{"formula": "nickel arsenide", "sg": "F4̄3m, no. 216", "xc": "r²SCAN", "ΔE_f [eV/atom]": 0.0, "measured": "NiAs (hexagonal, P63/mmc): formation enthalpy -72 kJ/mol (298 K)"}